detailed balance with unit sticking on rev-vdW-DF2 gives CH3 on Ru(10-15) (remark: this method missed its lab check on binding energies) a log10 of the rate constant for desorption in s⁻¹ at 200 °C of -10.9, a log10 of the rate constant for desorption in s⁻¹ at 300 °C of -6.2 and a log10 of the rate constant for desorption in s⁻¹ at 400 °C of -3.0.

hybrid DFT (HSE06) gives a missing O atom near the interface of noncrystalline Al2O3 with the β-Ga2O3(-201) surface (3-coordinated site (all Al) in amorphous Al2O3, 4.4 Å away from interface 2) (remark: one site in one model) a net spin polarization N↑ − N↓ in charge state +1 of 1 Bohr magnetons, a minimum aluminum–aluminum separation across the vacancy in the +1 charge state of 2.81 Å and a maximum on-site spin moment from Hirshfeld partitioning, on Al, charge state +1 of 0.32 Bohr magnetons.

HISS predicts that Nb_Hf-Vac_O in m-hafnium oxide (O site surrounded by 4 Hf atoms averaging 2.20 Å away, m_tot(q = 0) = 1 μB, m_tot(q = -1) = 2 μB) (remark: the host also self-traps holes; such values missed their lab check) has an emission FWHM at 0 K for hole capture in charge state -1 of 0.52 eV.

scalar-relativistic PBE0 gives an isolated pair of neutral Al and Pd atoms (lowest electronic state found, head-on collision, by centre-of-mass energy) (remark: not checked against measurements) a r_min at 1000 eV of 0.521 Å and a r_min at 3000 eV of 0.3512 Å.

ωB97X-D3(BJ) gives the reactant complex of the gas-phase abstraction CuI + H → Cu + HI (doublet state) a S − S(separated reactants) at 298 K and 1 bar of -82.2 J/(mol K), a Cu–H bond length (additional bond between the reactants) of 1.50 Å, a MBO of the extra Cu–H bond between the two reactants of 0.85, a Hirshfeld charge of the first reactant fragment of 0.13 e and a fragment spin population of reactant 1 of 0.76.

r2SCAN with semicore states gives an O atom (bonded to 1 In, 1 Ga and 2 Zn at 1.91 to 2.14 Å) in amorphous In-Ga-Zn oxide (In:Ga:Zn = 3:1:2) (defect-free, quenched sample 6) (remark: such values missed their lab check; a learned potential made the glass) a ¹⁷O NMR quadrupolar coupling parameter C_Q of 3.15 MHz.

PBEsol ΔSCF on r2SCAN+rVV10 geometries gives an F atom (in HF, which has no bond to the surface; bonded to H; donating an H bond to O) of reacted SF4 (split into F2OS (with O from the slab, with no bond to the surface), HF (with H from the slab, with no bond to the surface) and F (on Al)) on amorphous Al2O3 with 7.2 OH per nm² (coverage 0.90 per nm²) (remark: not checked against measurements; one small patch, and a learned potential made the glass; the surface is metastable, as it has a lower form; other products may be lower) a F 1s core-level shift vs. the mean of the non-equivalent S-bonded F sites in gaseous SF4 of -3.30 eV.

r2SCAN + Landauer transport predicts that B at the Σ11 [1-10] symmetric tilt grain boundary with (113) boundary plane in fcc Cu (solute in interstitial positions, 3.14 per nm² of boundary area) (remark: this method missed its lab check on pure metals' clean boundaries; may not be converged) has a solute contribution to the specific grain boundary resistance of 0.211 fΩ m², a resistance-area product of 0.276 fΩ m², a mean electron reflection probability of 23.8 % and a Landauer–Büttiker conductance per unit area of 0.8644 ×10¹⁵ S/m².

r2SCAN+rVV10 with PBEsol's Born charges and ε∞ gives perovskite SrTiO3 with 1 Zr for Ti in 4 formula units ((110) film at 0% biaxial strain, space group P1, pseudocubic axes a ≤ b, single domain at 0 K and fixed strain) (remark: this method missed its lab check; for one orientation of the dopants; the cell is polar, so this may be a frozen ferroelectric's response; omits the quantum motion that keeps real SrTiO3 non-polar) a lowest principal value of the static dielectric constant κ of 53.7, a second-largest eigenvalue of the total (electronic + ionic) dielectric tensor of 81.9 and a highest principal value of the static permittivity tensor of 107.

DFT (LDA) predicts that antipolar orthorhombic (Pbca) ZrO2 with Ba on 6.25% of the cation sites and compensating vacancies on 3.12% of the O sites (stress-free, one quasi-random Zr30Ba2O62 cell) (remark: not checked against measurements) has a relative energy (polar Pca2_1 phase = 0) of -20.2 meV per formula unit.

DFT (r2SCAN) gives O-site F in amorphous In-Ga mixed oxide ([In]:[Ga] = 1:1) (at an O position whose bonds measured 1.88 and 1.93 Å to Ga and 2.17 Å to In before the defect was introduced) (remark: a learned potential made the glass; not checked against measurements; one site in one model; includes a lasting rearrangement of the glass) a trap depth E_c − E_t (+/-) of -1.31 eV.

r2SCAN-D4//ωB97X-D3(BJ) predicts that the gas-phase protolysis IrCp(CO)2 + N2H4 → Ir(NH2NH)(CO)2 + CpH (remark: the same calculation in ωB97M-V missed its lab check on transition metals' reaction enthalpies) has a ΔH_rxn at 298 K of 72.1 kJ mol⁻¹.

rev-vdW-DF2 gives CHC adlayer on the N/Ti-terminated TiN(100) surface (1.07 nm² of surface per periodic cell) (remark: at best metastable in rev-vdW-DF2) a work function for an areal density of 10.2 adsorbates per nm² of 3.80 eV and a mean Bader charge per adsorbate at 10.2 per nm² of -0.50 e.

PBEsol + a Boltzmann size-effect model predicts that Au2InGa2 intermetallic [P63/mmc, #194] (no grain boundaries, completely diffuse surface scattering, orientation average) (remark: not checked against measurements; its bulk resistivity comes from a calculation that missed its lab check) has an electrical resistivity at T = 295 K for a square cross-section interconnect line with 5 nm width of 40.6 micro-ohm cm, an electrical resistivity at T = 295 K for a square cross-section interconnect line with 10 nm width of 27.2 micro-ohm cm, an electrical resistivity at T = 295 K for a square cross-section interconnect line with 20 nm width of 20.4 micro-ohm cm and an electrical resistivity at T = 295 K for a square cross-section interconnect line with 50 nm width of 16.4 micro-ohm cm.

DFT (r2SCAN) predicts that a Zn atom (bonded to 5 O; 3.82 Å from the defect) at an O vacancy holding two H (charge 0; as two H on metals; the missing O was bonded to 1 Ga and 3 Zn; nearest metals Zn at 1.7 Å, Zn at 1.9 Å, Zn at 2.5 Å, Ga at 3.1 Å and In at 3.4 Å) in amorphous form of InGaZnO4 (remark: such values missed their lab check; a learned potential made the glass) has a ⁶⁷Zn quadrupole coupling constant (C_Q) of -13.9 MHz and a η (EFG) of 0.59.

binary-encounter-Bethe (BEB) theory on Hartree-Fock orbitals with an ωB97M-V threshold predicts that gaseous NEt (name: ethylnitrene) (remark: not checked against measurements) has a Maxwell-averaged electron ionisation rate coefficient ⟨σv⟩ at T_e = 2 eV of 9.6e-17 m³/s, a Maxwell-averaged electron ionisation rate coefficient ⟨σv⟩ at T_e = 3 eV of 9.2e-16 m³/s, a Maxwell-averaged electron ionisation rate coefficient ⟨σv⟩ at T_e = 5 eV of 7e-15 m³/s and a Maxwell-averaged electron ionisation rate coefficient ⟨σv⟩ at T_e = 10 eV of 4.2e-14 m³/s.

ωB97M-V/SMD//B3LYP-D4 predicts that Si-H bond oxidation by H2O2 in water (SiGe cluster model Si(GeH3)(OH)2-H) (reactants plus 3 explicit H2O, etchant conc. 1 M, multistep oxidative route) (remark: this method missed its lab check; the change with temperature is unreliable) has an effective activation Gibbs energy at 80 °C (maximum rise above the lowest preceding minimum, reactants included) of 136.0 kJ mol⁻¹ and a common logarithm of the transition-state theory (TST) rate per bond per second in 1 molar etchant at 80 °C of -7.3.

r2SCAN+rVV10 gives the reaction Si-O + H2O → Si-OH + H-O of one molecule with one Si-O bond in amorphous La2Si2O7 network (for one 1.61 Å Si–O bond chosen for a low-energy transition state, attacked Si bonded to 4 O, leaving O bonded to 1 Si and 2 La at 115° and 144° to that bond) (remark: this method missed its lab check on reaction energies; a learned potential made the glass; other bonds change too; the search is unsure in glasses with a metal; the attacked bond doesn't fully break) a ΔE_rxn (vs. free molecule + empty glass, negative = favourable) of -0.16 eV.

r2SCAN-D4//ωB97X-D3(BJ) gives the gas-phase ion-pair formation e⁻ + Hf(SiCl3)Cl3 → HfCl3⁺ + SiCl3⁻ + e⁻ (remark: not checked against measurements) a 0 K thermochemical limit for the reaction of 7.68 eV.

rev-vdW-DF2//r2SCAN+rVV10 predicts that hexafluorobutadiene adsorbed on bare Ge(100), with buckled dimers (p(2×2)) (molecular adsorbate, areal density 0.78 nm⁻²) (remark: the same calculation in r2SCAN+rVV10 missed its lab check) has a ΔE_ads (negative means binding) of -1.78 eV.

r2SCAN + a Boltzmann size-effect model gives Au2Be intermetallic [I4/mmm, #139] ((101)-oriented single crystal, current in the (101) plane at 90° to [010], completely diffuse boundary scattering at the surfaces) (remark: not checked against measurements; its bulk resistivity comes from a calculation that missed its lab check) an electrical resistivity at T = 295 K for a square cross-section interconnect line with 5 nm width of 23.4 micro-ohm cm, an electrical resistivity at T = 295 K for a square cross-section interconnect line with 10 nm width of 15.8 micro-ohm cm and an electrical resistivity at T = 295 K for a square cross-section interconnect line with 20 nm width of 11.9 micro-ohm cm.

r2SCAN-D4/SMD//B3LYP-D4 gives the Si–Br bond-breaking reaction in water between HF and the Si(SiH3)3–Br cluster model of halogen-etched Si (1 further explicit water, etchant at 1 mol/L, associative path) (remark: this method missed its lab check; the change with temperature is unreliable; rough, as its top isn't a saddle) a common logarithm of the transition-state theory (TST) rate per bond per second in 1 molar etchant at 80 °C of -1.2.

r2SCAN+rVV10 gives vacancy-compensated Sc-doped Pca2₁ ZrO2, Sc on 6.25% of cation sites and vacancies on 1.56% of O sites (no applied stress, Zr30Sc2O63 quasirandom supercell (one configuration), homogeneous reversal via polar-spacer layer interchange) a V‡ per cation site of 33.90 Å3 and a calculated bandgap energy (at the transition state) of 4.22 eV.

ωB97M-V//ωB97X-D3(BJ) predicts that gaseous IrFCl (name: chlorofluoroiridium) has an iridium 5d content of the orbital vacated by vertical electron removal of 48 %, an iridium 6s content of the orbital vacated by vertical electron removal of 46 % and a r.m.s. radius of the orbital that loses an electron on vertical ionisation of 1.4 Å.